{"formula": "ZrMoO₄ (110)", "sg": "I4₁/amd, no. 141", "case": "t_film = 5.3 Å", "xc": "r2SCAN meta-GGA", "electron affinity [eV]": 3.05}
{"formula": "PtTe (101)", "sg": "P4₂/mmc, no. 131", "case": "t_film = 3.4 Å", "xc": "HISS+SOC", "remark": "doubtful", "electron affinity [eV]": 5.64}